Calculations on AlGaB2P4 (Cm) with DFT-HSE06 yield a computed smallest direct gap of 1.675 eV and a hole mass (harmonic mean over directions) of 0.295 m_e.